Calculated properties

Formula; Case; Theory; Remark; d_min(In–P) [Å]; Largest bond length d(In–P) [Å]; Distance from surface In to the bonded N atom of the adsorbate [Å]
clean InP(110); "surface In atom (bonded to 3 P, and to N of the adsorbate; 2.4 Å below the adsorbate-free surface's top heavy atom) beside reacted NF3 (split into N (on In and P), 2 × F (on P) and F (on In)), adsorption density 0.68 nm⁻²"; r2SCAN+rVV10; other products may be lower; 2.53; 2.54; 2.23